DFT results

r²SCAN run on Mg₆Pt₅Zn [P2/m, #10] finished: atomic volume = 15.7 Å³ per atom
r²SCAN run on HoRh₂Ge₂(104) surface [I4/mmm, #139] finished: surface energy σ = 1.37 J m-2
r²SCAN run on BaPt₂Al₅ [Immm, #71] finished: ΔEf = -0.87 eV/atom
r²SCAN run on CaNi₅Zn₇(001) surface [Imm2, #44], non-spin-polarized finished: surface energy σ = 1.31 J m-2
r²SCAN run on Ti₆AuSb(210) surface [Pm3̄, #200] finished: surface energy σ = 1.87 J m-2
r²SCAN run on Fe₂GeSi [P4/mmm, #123], Hᵢ defect finished: binding energy of a single interstitial H atom = -1.52 eV, partial atomic volume of a single added H atom = 10.2 Å3, change in total magnetic moment of the cell on adding one H atom = 0.15 μB
HSE06 run on Na3GdI3Br3 [R3] finished: calculated direct gap Eg^dir = 4.44 eV
r²SCAN run on Li₂CeP₂ [P3̄m1, #164] finished: modulus of rigidity = 37 GPa, E-modulus = 92 GPa